MgZn3Se4 (P-43m), interstitial N, an ordered alloy
functional: r²SCAN
minimum N–Se interatomic distance in charge state +1: 1.75 angstrom
minimum N–Se interatomic distance in charge state 0: 1.84 angstrom
minimum N–Zn interatomic distance in charge state -1: 1.93 angstrom